Simulation summary

Within EAM (force field), MgPd2Ag in Fm-3m is found to have a lowest optical phonon at the zone centre (negative if imaginary) of 123.1 cm⁻¹.
Within HSE06+D3, H5NBr2 in Imm2 (at the lattice parameters of H5NCl2) is found to have a lowest optical phonon at the zone centre (negative if imaginary) of 69.65 cm⁻¹.
Within SG4, CaMg5P4 in P-3m1 is found to have a lowest optical phonon at the zone centre (negative if imaginary) of 94.04 cm⁻¹, a mean electronic relative permittivity of 8.896, a long-wavelength refractive index (mean over directions) of 2.983 and a birefringence (extraordinary less ordinary index) of 0.123.
Within DFT-PBEsol, LuTiNO2 in I2_12_12_1 is found to have a lowest optical phonon at the zone centre (negative if imaginary) of -42.59 cm⁻¹, a mean electronic relative permittivity of 8.042 and a long-wavelength refractive index (mean over directions) of 2.836.
Within PET-OMat-S (machine-learned potential), Mn2P in P4/nmm (remark: not the ground state) is found to have a lowest optical phonon at the zone centre (negative if imaginary) of 92.99 cm⁻¹.
Within DFT-HSE06, Ca4SeTe3 in Cmmm is found to have a lowest optical phonon at the zone centre (negative if imaginary) of 61.04 cm⁻¹.
Within DFT-PBEsol, InAl2NAs2 in Cm is found to have a lowest optical phonon at the zone centre (negative if imaginary) of 60.58 cm⁻¹.
Pt2Co4AlGa5 in I4/mmm was studied in DFT-PBEsol, where its lowest optical phonon at the zone centre (negative if imaginary) equals -53.44 cm⁻¹.